Computed values

crystal  space group  case  functional  remark  a_iso(²⁷Al) [MHz]  ²⁷Al dipolar hyperfine coupling b (A_∥ = a_iso + 2b) [MHz]
aluminum nitride  -  Co substituting for Al (Co_Al), charge 0, spin 2, about Cs symmetry, nucleus: Al with 4 N at 1.89 to 1.91 Å, 3.06 Å from the atom with the most spin  PBEsol on HSE06 geometries  not a gapped ground state in this method; the isotropic part lacks core polarization  3.07  0.85
theta-aluminium oxide  C2/m  N substituting for O next to the Al vacancy (N_O–V_Al), charge +1, spin 1/2, on the Al site with 4 O at a mean 1.77 Å and the O site with 3 Al at a mean 1.83 Å, about C1 symmetry, nucleus: Al with 6 O at 1.85 to 2.00 Å, part of the defect, 2.73 Å from the atom with the most spin  HSE  the isotropic part lacks core polarization  -0.24  0.75